Computed values

## ZnV2O6 (space group C2, monoclinic), [001] axis strained uniaxially by +1.5%
DFT (PBEsol) results
remark: doubtful
m_h* (harmonic average over directions): 2.755 m_e